First-principles data

Within DFT-r2SCAN, LaPt$_{12}$B$_{6}$ [Cmc2$_{1}$, #36] is found to have a net magnetic moment of 0.00 μB/atom.
Within DFT-r2SCAN, the (001) surface of Ir2InB2 [I4/mmm] is found to have a surface energy of 1.24 J/m2.